SrEu2Au2 in R-3 was studied in PBE+U, where its atomic volume equals 32.8 Å³/atom.
Within PET-OMAD-S (machine-learned potential), InGaPSb in R3m is found to have an atomic volume of 26.9 Å³/atom.